Crystal, System, Functional, Density [g cm⁻³], Average nearest-neighbor distance ⟨d_NN⟩ [Å], Shortest Si–neighbor distance in the first coordination shell [Å], Longest Si–X distance (X = first-shell neighbor) [Å], Mean ε_trans [%], experiment
B20 RuSi, +1% [110] uniaxial strain, HSE, 8.309, 2.364, 2.359, 2.943, -0.256, "unstrained RuSi (FeSi type, P213): density = 8.25 g/cm³"